Crystal; System; Functional; Remark; Result
hydroxylated alpha-Al2O3 (0001) carrying 15.3 × 10¹⁴ bridging OH/cm²; "band of the bend of OH bonded to two Al (the 4th highest in wavenumber of 4 such; 3 modes per cell) at the reacting site after the step O-H* + Hf(MeCp)2Me(OMe) → O-Hf(MeCp)2(OMe)* + CH4, 1.4 nm² cell"; DFT (PBEsol); "not checked against measurements; the product may have lower forms; less sure, as it couples to atoms that were held; rough, from few k-points"; per-cell infrared absorption intensity summed over x and y in the surface plane 270 km/mol
Si(100)-(2×1), with one NH2 and one H on each dimer, and every NH2 on the same side of the row; band of the antisymmetric N-H stretch of NH2 bonded to Si (4 modes per cell), 1.2 nm² cell; rev-vdW-DF2; not checked against measurements; IR band intensity per simulation cell (electric field along the surface normal) 2.1 km/mol